- KCe2Br7 (space group Cmmm, #65): r2SCAN+U shifted to the HSE06 gap direct absorption edge (α = 1 μm⁻¹) 4.97 eV, calculated E_onset − Eg 0.74 eV, direct absorption edge (α = 10 μm⁻¹) 5.86 eV, absorption coefficient at 589 nm from direct transitions 0.00 per μm, ideal PCE at 0.5 μm absorber thickness (direct transitions only) 0.0 %
- GdAlO3 (space group Imma): r2SCAN shifted to the HSE06 gap direct absorption edge (α = 1 μm⁻¹) 5.92 eV, calculated E_onset − Eg 0.07 eV, direct absorption edge (α = 10 μm⁻¹) 6.05 eV, absorption coefficient at 589 nm from direct transitions 0.00 per μm, ideal PCE at 0.5 μm absorber thickness (direct transitions only) 0.0 %
- Cs2AgCl3 (space group Pnma, #62): r2SCAN+rVV10 shifted to the HSE06 gap direct absorption edge (α = 1 μm⁻¹) 4.66 eV, calculated E_onset − Eg 0.10 eV, direct absorption edge (α = 10 μm⁻¹) 5.37 eV, absorption coefficient at 589 nm from direct transitions 0.00 per μm, ideal PCE at 0.5 μm absorber thickness (direct transitions only) 0.0 %
- Rb2NaAl2(PO4)3 (space group P21/c, #14): r2SCAN shifted to the HSE06 gap direct absorption edge (α = 1 μm⁻¹) 7.92 eV, calculated E_onset − Eg 1.27 eV, direct absorption edge (α = 10 μm⁻¹) 8.96 eV, absorption coefficient at 589 nm from direct transitions 0.00 per μm, ideal PCE at 0.5 μm absorber thickness (direct transitions only) 0.0 %
- Rb5TlCl6 (space group C2/m, #12): r2SCAN shifted to the HSE06 gap + spin-orbit coupling direct absorption edge (α = 1 μm⁻¹) 5.14 eV, calculated E_onset − Eg 0.00 eV, direct absorption edge (α = 10 μm⁻¹) 5.14 eV, absorption coefficient at 589 nm from direct transitions 0.00 per μm, ideal PCE at 0.5 μm absorber thickness (direct transitions only) 0.0 %
- C12H12Br2CdN4O6 (space group Fdd2, #43): r2SCAN+rVV10 shifted to the HSE06 gap direct absorption edge (α = 1 μm⁻¹) 3.23 eV, calculated E_onset − Eg 0.36 eV, direct absorption edge (α = 10 μm⁻¹) 3.27 eV, absorption coefficient at 589 nm from direct transitions 0.00 per μm, ideal PCE at 0.5 μm absorber thickness (direct transitions only) 3.5 %
- IrP3O9 (space group Cc, #9): r2SCAN shifted to the HSE06 gap direct absorption edge (α = 1 μm⁻¹) 4.40 eV, calculated E_onset − Eg 0.09 eV, direct absorption edge (α = 10 μm⁻¹) 4.63 eV, absorption coefficient at 589 nm from direct transitions 0.00 per μm, ideal PCE at 0.5 μm absorber thickness (direct transitions only) 0.0 %
- C3H6S4 (space group P21/c): r2SCAN+rVV10 shifted to the HSE06 gap direct absorption edge (α = 1 μm⁻¹) 3.99 eV, calculated E_onset − Eg 0.12 eV, direct absorption edge (α = 10 μm⁻¹) 4.33 eV, absorption coefficient at 589 nm from direct transitions 0.00 per μm, ideal PCE at 0.5 μm absorber thickness (direct transitions only) 0.0 %
- SrMg2Hf2O7 (space group I4/mmm, #139): r2SCAN shifted to the HSE06 gap direct absorption edge (α = 1 μm⁻¹) 5.85 eV, calculated E_onset − Eg 0.53 eV, direct absorption edge (α = 10 μm⁻¹) 6.48 eV, absorption coefficient at 589 nm from direct transitions 0.00 per μm, ideal PCE at 0.5 μm absorber thickness (direct transitions only) 0.0 %
- SrMg14NiO16 (space group P4/mmm, #123): r2SCAN+U shifted to the HSE06 gap direct absorption edge (α = 1 μm⁻¹) 5.67 eV, calculated E_onset − Eg 1.02 eV, direct absorption edge (α = 10 μm⁻¹) 5.71 eV, absorption coefficient at 589 nm from direct transitions 0.00 per μm, ideal PCE at 0.5 μm absorber thickness (direct transitions only) 0.0 %
- C12H8BrClN2O4 (space group P-1, #2): r2SCAN+rVV10 shifted to the HSE06 gap direct absorption edge (α = 1 μm⁻¹) 3.36 eV, calculated E_onset − Eg 0.11 eV, direct absorption edge (α = 10 μm⁻¹) 3.70 eV, absorption coefficient at 589 nm from direct transitions 0.00 per μm, ideal PCE at 0.5 μm absorber thickness (direct transitions only) 1.8 %
- RbNaPtF6 (space group P312, #149): r2SCAN shifted to the HSE06 gap + spin-orbit coupling direct absorption edge (α = 1 μm⁻¹) 5.53 eV, calculated E_onset − Eg 0.72 eV, direct absorption edge (α = 10 μm⁻¹) 7.73 eV, absorption coefficient at 589 nm from direct transitions 0.00 per μm, ideal PCE at 0.5 μm absorber thickness (direct transitions only) 0.0 %
- dimagnesium titanate (space group Pbam, #55): r2SCAN shifted to the HSE06 gap direct absorption edge (α = 1 μm⁻¹) 4.52 eV, calculated E_onset − Eg 0.28 eV, direct absorption edge (α = 10 μm⁻¹) 4.80 eV, absorption coefficient at 589 nm from direct transitions 0.00 per μm, ideal PCE at 0.5 μm absorber thickness (direct transitions only) 0.0 %
- Rb2HAsO4·2H2O (space group P21/c, #14): r2SCAN shifted to the HSE06 gap direct absorption edge (α = 1 μm⁻¹) 6.60 eV, calculated E_onset − Eg 0.55 eV, direct absorption edge (α = 10 μm⁻¹) 7.16 eV, absorption coefficient at 589 nm from direct transitions 0.00 per μm, ideal PCE at 0.5 μm absorber thickness (direct transitions only) 0.0 %
- C8H14MgN4O8 (space group P21/c, #14): r2SCAN+rVV10 shifted to the HSE06 gap direct absorption edge (α = 1 μm⁻¹) 5.06 eV, calculated E_onset − Eg 0.06 eV, direct absorption edge (α = 10 μm⁻¹) 5.06 eV, absorption coefficient at 589 nm from direct transitions 0.00 per μm, ideal PCE at 0.5 μm absorber thickness (direct transitions only) 0.0 %
- K3NaTl4Br8 (space group R-3m): r2SCAN+rVV10 shifted to the HSE06 gap direct absorption edge (α = 1 μm⁻¹) 4.13 eV, calculated E_onset − Eg 0.17 eV, direct absorption edge (α = 10 μm⁻¹) 4.82 eV, absorption coefficient at 589 nm from direct transitions 0.00 per μm, ideal PCE at 0.5 μm absorber thickness (direct transitions only) 0.0 %